Computed values

With DFT-r2SCAN, we obtain for LaLuTa2O8 (space group P2) a mean bond length between the La site and its 8 nearest neighbours of 2.480 Å.